Simulation summary

With r2SCAN+rVV10, we obtain for the (010) GeZrO4 surface (space group Cmmm, orthorhombic) (13.4 Å thin film) an electron affinity χ of 5.94 eV.